With mBJ, we obtain for Pb substituting for Ag in CaAg2C2O6 (R-3) (1 in 8) a total spin moment ms of the cell of 1 μ_B and a highest spin moment of any atom of 0.148 μ_B. Calculations on substitutional antimony on the tellurium site (site 1 of 3) in ordered Cd0.5Hg0.5S0.625Te0.375 (No. 6) (1 in 6) with r²SCAN+D3(BJ) (remark: doubtful: the moment doesn't fit the electron count, so bands are partly filled on this k-mesh) yield a total spin moment ms of the cell of 0.667 μ_B and a highest spin moment of any atom of 0.170 μ_B. With PBEsol+D3, we obtain for O substituting for N in P4N3Cl11 (R3) (1 in 6) a total spin moment ms of the cell of 1 μ_B and a highest spin moment of any atom of 0.335 μ_B. With AM05, we obtain for neutral ruthenium on the tellurium site in RuSeTe (No. 198) (24-atom cell) a total spin moment ms of the cell of 2 μ_B and a highest spin moment of any atom of 1.008 μ_B.